Computed values

[rev-vdW-DF2] NbCp adsorbed on Si-terminated NbSi2(10-12) precovered with 15.6 Si per nm², 1.53 nm² cell (remark: the layer is metastable): Bader net charge Q_ads = 0.77 e, adsorption-induced work function change = -0.28 eV, highest harmonic vibrational frequency of the adsorbate = 3156 cm⁻¹
[r²SCAN on HSE06 geometries] wurtzite GaN (space group P63mc), Fe on Ga's site next to Li on Ga's site, charge 0, spin 5/2, about C1 symmetry, nucleus: Ga with 4 N at 1.94 to 1.95 Å, 3.21 Å from the atom with the most spin (remark: the ground state is unsure; may be spin-contaminated; the isotropic part lacks core polarization; in a test radical the isotropic part was over 25% off the all-electron value): isotropic hf interaction constant a of ⁶⁹Ga = 18.8 MHz, axial hyperfine coupling constant b of ⁶⁹Ga (with A∥ = a + 2b) = 2.03 MHz
[r²SCAN on HSE06 geometries] monoclinic ZrO₂ (space group P2₁/c, No. 14), zirconium-site nickel (Ni_Zr), charge 0, spin 1, about C1 symmetry, nucleus: O with 3 Zr at 2.05 to 2.20 Å, 4.08 Å from the atom with the most spin (remark: a lower, rearranged state exists): Voronoi spin population of the atom = 0.055 electrons
[HSE06] 3C-SiC (space group F-43m, No. 216), silicon-site gold (Au_Si), 3C polytype, charge -1, spin 1, about C3v symmetry, nucleus: C with 3 Si at 1.81 to 1.82 Å and 1 Au at 2.11 Å, 2.11 Å from the atom with the most spin (remark: the ground state is unsure): carbon-13 contact hyperfine coupling = -4.12 MHz, dipolar part of the ¹³C hyperfine interaction, (A∥ − A_iso)/2 = -1.50 MHz, Voronoi spin population of the atom = 0.036 electrons, s contribution to the site's PAW-sphere spin magnetisation = -0.001 electrons, local p-channel spin population (PAW-sphere projection) = 0.014 electrons
[DD-PBE0 on HSE06 geometries] HfZrO₄ (space group Pc, No. 7), nitrogen–lanthanum complex (N_O–La_Hf), polar orthorhombic phase, Hf and Zr in alternate (001) planes, charge +1, spin 1/2, on the O site with 2 Hf and 2 Zr at a mean 2.19 Å, about C1 symmetry, nucleus: Zr with 7 O at 2.00 to 2.38 Å and 1 N at 2.15 Å, 2.15 Å from the atom with the most spin (remark: this charge is never the stable one; the isotropic part is numerically unsure by about 3 MHz; the isotropic part lacks core polarization): ⁹¹Zr isotropic hyperfine coupling constant = 9.25 MHz
[r²SCAN on r²SCAN+rVV10 geometries] bare AlN(10-10) surface, reacted HfCp(NMe2)3 (split into C9H17HfN2 (on Al and N) and C2H6N (on Al)), coverage 0.59 per nm² (remark: other products may be lower): change in vacuum level on adsorption (after minus before) = -0.75 eV
[ωB97M-V//r²SCAN+rVV10] Ti(NMe2)4 adsorbed on bare rutile SnO2(110), coverage 0.78 per nm², intact (remark: not checked against measurements; depends on the slab's thickness; at best metastable, as a reacted form is lower in r2SCAN+rVV10): adsorption energy (negative if bound) = -2.81 eV
[harmonic transition-state theory on RPBE//rev-vdW-DF2] Si₃H₈* dissociation to SiH₃SiH₂SiH₂* + H* on the Si-terminated (011) surface of MnP-type RhSi, axes ordered b < a < c, with a precoverage of 12.6 Si per nm², 1.58 nm² cell (remark: the search may have missed a lower arrangement of the layer; the reactant is unbound in this method, so this means little): log10 of the forward rate coefficient in s⁻¹ at 200 °C = 8.3, log10 of the forward rate coefficient in s⁻¹ at 300 °C = 8.9, log10 of the forward rate coefficient in s⁻¹ at 400 °C = 9.3
[PW6B95-D3(BJ)//ωB97X-D3(BJ)] gas-phase HF activation by RhCl(PF₃) through oxidative addition to yield RhHClF(PF₃) (remark: the same calculation in ωB97M-V missed its lab check on transition metals' reaction enthalpies): ΔH of reaction at 298 K = -33.7 kJ mol⁻¹
[r²SCAN+rVV10] α-cristobalite SiO2(101) with 4.9 single silanols per nm², band of the skeletal bend at Si bonded to two C, N and O (mixed with the Si-N stretch of N bonded to two C and Si; skeletal bend at N bonded to two C and Si; one mode per cell) at the reacting site after the step O-H* + SiMe3(NC4H8) → O-SiMe2(NC4H8)* + CH4, 1.6 nm² cell (remark: such values missed their lab check in r2SCAN+rVV10; the product may have lower forms; less sure, as it couples to atoms that were held): ν̃_harm = 444 cm⁻¹, vibrational wavenumber in the harmonic approximation with hydrogen exchanged for deuterium = 403 cm⁻¹
[r²SCAN] amorphous InGaZnO₄, O atom (neighbours Ga at 1.79 Å (which has 3 O), Zn at 1.93 Å (4 O), Zn at 2.08 Å (3 O); 2.2 Å from the defect) at an O vacancy holding one H (charge 0; as H on metal; the missing O was bonded to 2 Ga and 2 Zn; nearest metals Zn at 1.7 Å, Zn at 2.0 Å, Ga at 2.2 Å, Ga at 2.4 Å and Zn at 3.4 Å) (remark: not checked against measurements; a learned potential made the glass; this form is never the stable one in HSE06): isotropic ¹⁷O hyperfine constant a_iso = -37.5 MHz, smallest-magnitude ¹⁷O A-tensor principal component = -21.5 MHz, ¹⁷O hyperfine principal value (intermediate in magnitude) = -22.4 MHz, ¹⁷O hyperfine principal value (largest in magnitude) = -68.5 MHz
[HISS] α-Al₂O₃, aluminum-site tantalum (Ta_Al), net spin 0 μB at charge +2 and 1 μB at charge +1 (remark: the carrier changes its orbital on the way; from an extrapolated curve; such barriers missed their lab check, and real ones can be far lower): classical activation energy for electron capture at charge +2, from the CC diagram = 2.08 eV
[RPBE//rev-vdW-DF2] the reaction AlI3* → AlI2* + I* on Al/Ir-terminated IrAl(110) precovered with 9.8 F per nm², 1.02 nm² cell (remark: the layer has a lower arrangement that the search missed; the barrier may be too high, as the path starts above the reactants' lowest state; the saddle has no imaginary mode on a rigid slab; the surface itself rearranges; the layer rearranges into a higher form than its reference, and a lower one may exist; the search may have missed a lower arrangement of the layer; may include a further rebuilding of the surface; the clean surface's value is doubtful): difference in gas-referenced transition-state energy between the covered and clean surfaces (covered − clean) = 0.58 eV
[r²SCAN] amorphous In-Zn oxide (In:Zn = 1:5), O atom (bonded to 4 Zn; 3.62 Å from the defect) at interstitial H (charge -1; as a hydroxyl; nearest metals Zn at 2.4 Å, Zn at 2.4 Å, Zn at 2.6 Å, Zn at 2.8 Å and In at 2.9 Å) (remark: not checked against measurements; a learned potential made the glass; it may ionize in a larger cell; metals trap two of the electrons, and in HSE06 such forms are almost never as stable as charge +1; without the cell's charged background, about 0.2 eV higher per unit of positive charge; with the core hole its sign may differ): initial-state oxygen 1s core-electron binding energy minus its mean value in the film without defects = -0.04 eV, O 1s binding energy shift in the initial-state approximation, relative to the same atom without the defect = -0.03 eV
[r²SCAN+rVV10] TiO₂(001) (anatase, initially bare) after HCl adsorption to a surface coverage of 5.5 per square nanometer, 1.28 nm² cell (remark: a rebuilt layer, which a real surface needn't reach; the starting surface has a lower form): initial mean Bader charge on lifted surface O with 2 bonds to added H = -1.10 e, mean Bader charge of lifted surface O bonded to 2 H from the added atoms, after modification = -1.23 e, d_avg of uncleaved oxygen–titanium back bonds before the surface is modified (surface O subsequently raised and coordinated by 2 added H) = 1.742 Å, mean interatomic distance r(O–Ti) in the modified structure for intact back bonds of outward-displaced surface O coordinated by 2 added H = 2.099 Å
[transition-state theory on r²SCAN+rVV10] a-ZnSnO₃, one H2 molecule, at one cell's bottleneck, centred 1.66 Å from the nearest atom of the undisturbed glass, closest contact H to O 1.68 Å (remark: not checked against measurements; a learned potential made the glass; for the intact gas, which may also react with the glass; the gas reacts beyond the saddle; the energy may include a settling of the glass; a lower path may be missing; uncertain by an order of magnitude or more; a real film may be far more permeable): decimal logarithm of the permeability P (mol m⁻¹ s⁻¹ Pa⁻¹) of that simulation cell in the dilute-gas limit at 25 °C = -46.3, decimal logarithm of the permeability P (mol m⁻¹ s⁻¹ Pa⁻¹) of that simulation cell in the dilute-gas limit at 200 °C = -34.1, decimal logarithm of the permeability P (mol m⁻¹ s⁻¹ Pa⁻¹) of that simulation cell in the dilute-gas limit at 400 °C = -28.0
[binary-encounter-Bethe (BEB) theory on Hartree-Fock orbitals with an ωB97M-V threshold] gaseous HfCl4(NMe3), name: tetrachloro(trimethylamine)hafnium (remark: not checked against measurements): total ionization cross section at an incident electron energy of 12 eV = 0.180 Å²
[HSE06] GaAl₇N₈ (space group Cm, No. 8), gallium-site platinum (Pt_Ga), an ordered alloy: PL FWHM (300 K, hole capture, initial charge -1) = 0.52 eV
[HSE06 ΔSCF on HSE06+D3(BJ) geometries] single-layer WSe₂ with an amorphous HfO₂ overlayer, W atom (bonded to 1 H at 1.86 Å and 5 Se at 2.47 to 2.57 Å; bonded to the added H; 3.2 Å into the monolayer WSe2 from the other interface) at a Se vacancy with added 2 H (charge 0; 2.0 Å into the monolayer WSe2 from the interface) in a stack (remark: atoms' shifts narrowly missed their lab check; one small model of the interface): W 4f core-level shift (CLS) referenced to the same atom in the defect-free cell = 0.10 eV
[rev-vdW-DF2] a-HfO₂ surface at a coverage of 6.7 OH/nm², band of the O-H stretch of OH bonded to two Hf (one mode per cell) at the reacting site after the step O-H* + MoO2Cl2 → O-MoO2Cl* + HCl, 1.2 nm² cell (remark: one small patch, and a learned potential made the glass; the product may have lower forms): average length of the stretching bonds = 0.973 Å
[ωB97X-D3(BJ)] gas-phase addition TS for CrO₂Cl₂ + NH₃ → Cr(NH₂O)(OH)Cl₂, singlet path, step 1 of 2 (remark: spin-contaminated): absolute value of the total spin population summed over the first reactant's atoms = 0.27
[HSE06 on r²SCAN geometries] amorphous InGaZnO_x (In/Ga/Zn molar ratio 1/4/1), In atom (neighbours O at 2.10, 2.14, 2.14 and 2.18 Å; H at 1.90 Å; nearest metal Ga at 3.20 Å; 1.9 Å from the defect) at interstitial H (charge -1; as H on metal; nearest metals In at 1.9 Å, In at 2.1 Å, Ga at 2.8 Å, In at 3.0 Å and Ga at 3.0 Å) (remark: such values missed their lab check, which had only other elements; a learned potential made the glass; usually not the lowest form at this charge): ¹¹⁵In NMR quadrupolar coupling parameter C_Q = 230 MHz, quadrupole asymmetry parameter η = 0.31
[PBE0-D3(BJ)/SMD//B3LYP-D4] reaction HF + SiF₃(Ge(GeH₃)₃) → SiF₄ + GeH(GeH₃)₃ in aqueous solution, undissociated molecules at 1 mol/L in pure water, no explicit solvent (remark: checked against only a few measurements; the continuum hydrates HF too weakly): G(products) − G(reactants) at 25 °C = -85.7 kJ mol⁻¹
[HSE06 ΔSCF on r²SCAN geometries] cubic BN, vacancy–magnesium complex (V_N–Mg_B), charge -2, atom: N with 3 B at 1.49 to 1.51 Å and 1 Mg at 1.90 Å, 1.9 Å from the defect (remark: such values missed their lab check; the ground state's spin is unsure): N 1s binding energy shift with respect to the pristine bulk = -2.75 eV